Compound; Symmetry; Case; Method; Remark; E_form [eV]
AlNb4C2P; P-6m2, #187; neutral C antisite on the P site, vs. pure elements, 32 atoms/cell; DFT (r2SCAN); -; 2.0
Pb6SnSe4Te3; Cm; neutral Pb vacancy (site 1 of 6), 42-atom cell, from the pure elements; DFT (r2SCAN); -; 2.0
PbCd3SSe3; Pmm2; neutral Pb-on-S antisite, 32-atom cell, from the pure elements; PET-OMAD-S (machine-learned potential); -; 2.4
Cu2LaSb2S2O4; I4/mmm, #139; neutral Sb monovacancy, vs. pure elements, 44 atoms/cell; PET-OMat-S (machine-learned potential); doubtful: it includes the strain energy of another functional's geometry; 2.6
Zn8Pd4Y; C2/m, #12; neutral Zn monovacancy (site 2 of 4), vs. pure elements, 26 atoms/cell; r²SCAN+rVV10; -; 1.1
Pd3Y4Ge; Pmm2, #25; neutral H in an interstitial position, vs. pure elements, 32 atoms/cell; r²SCAN+SOC; doubtful: it includes the strain energy of another functional's geometry; -0.6
PdNbGe; P-62m, #189; neutral Ge monovacancy (next to 6 Nb and 3 Pd), vs. pure elements, 27 atoms/cell; DFT (r2SCAN); -; 2.8
ZrMgNa2Se4; P2/m, #10; neutral Na antisite on the Zr site, vs. pure elements, 32 atoms/cell; vdW-DF-C09; doubtful: it includes the strain energy of another functional's geometry; 4.5
Pt7MgCa2P3; I-4m2, #119; neutral Mg self-interstitial, vs. pure elements, 26 atoms/cell; DFT (LDA); doubtful: it includes the strain energy of another functional's geometry; -0.8
SnCdPb2Se4; R-3m, #166; neutral Pb antisite on the Sn site, vs. pure elements, 32 atoms/cell; SevenNet-l3i5 (machine-learned potential); -; -0.3
ordered InAs0.6Sb0.4; C2/m, #12; neutral H in an interstitial position, vs. pure elements, 30 atoms/cell; DFT (PBEsol); -; 0.3
MoMgF5; C2/c, #15; neutral Mg monovacancy, vs. pure elements, 28 atoms/cell; DFT (PBEsol); not the ground state; 3.9
ordered In0.5Ga0.5As0.75Sb0.25; Pmm2, #25; neutral Ga monovacancy (next to 4 As), vs. pure elements, 32 atoms/cell; DFT (PBEsol); doubtful; 2.4
InAu3; Pm-3m, #221; neutral Au self-interstitial, supercell size: 32 atoms, chemical potential limit: Au-rich; r²SCAN+SOC; doubtful; 1.6
SnGe2Si7; Imm2; neutral Si-on-Sn antisite, 50-atom cell, from the pure elements; DFT (PBEsol); -; -0.4
MoNbN; P4/nmm, #129; neutral Nb monovacancy, vs. pure elements, 24 atoms/cell; mBEEF; doubtful: it includes the strain energy of another functional's geometry; 3.1